Simulation summary

At the r2SCAN level, Y15MoPt16P16 in Fmm2, #42 shows a calculated bandgap of 0.0 eV.
At the HSE06+D3 level, bismuth orthoborate in P21/c, #14 shows a calculated bandgap of 4.5 eV.
According to DD-r2SCANH with spin-orbit coupling, Cd4GeSe6 in Cc, #9 has a calculated bandgap of 1.9 eV. When it is measured, the band gap is 1.77 eV (single crystal, direct, photocurrent quantum yield spectra).
At the HSE06 level, Al5O7(OH) in P63mc shows a calculated bandgap of 7.0 eV.
At the HSE06 level, zinc hexafluorogermanate in R-3, #148 shows a calculated bandgap of 7.3 eV.
According to DD-r2SCANH with spin-orbit coupling, gallium arsenide has a calculated bandgap of 1.2 eV. In experiments on it, the band gap is 1.43 eV (sphalerite, at Γ).
According to r2SCANh, ZrZn8Si7Sb4As12 in P1, #1 has a calculated bandgap of 1.4 eV.
At the HSE06 level, MnTaO4 in P-1, #2 shows a calculated bandgap of 3.0 eV.
According to DD-r2SCANH, CsNdS2 in P63/mmc, #194 (remark: 4f levels left out) has a calculated bandgap of 3.8 eV.
At the DD-RSH-CAM with spin-orbit coupling level, SrCdO2 in Pnma shows a calculated bandgap of 3.0 eV.
At the HSE06 level, WSiO5 in Cc, #9 shows a calculated bandgap of 4.6 eV.
According to DD-r2SCANH with spin-orbit coupling, NaBa4B10O18ClF2 in P21/c has a calculated bandgap of 8.6 eV.